First-principles data

## Mo in Im-3m, randomly placed Zr atoms on Mo sites, 12.0 per 100 lattice sites
DFT (PBEsol) results
typical Zr–Zr nearest-neighbor distance: 2.99 Å
typical distance d(Zr–Mo) to the closest Mo atom: 2.73 Å
typical Mo–Mo nearest-neighbor distance: 2.67 Å